{"formula": "interstitial carbon at the asymmetric 35.4° Σ27 grain boundary (1 -4 1)/(-11 -4 5) in face-centred cubic iridium", "case": "MLFF-screened site, rank 18 out of 148 counting from the most stable, areal solute concentration 1.06 atoms/nm²", "xc": "DFT (r2SCAN)", "remark": "not checked against measurements", "segregation energy E_seg, referenced to the lowest-energy site in bulk Ir (negative means segregation is favorable) [eV]": -1.78}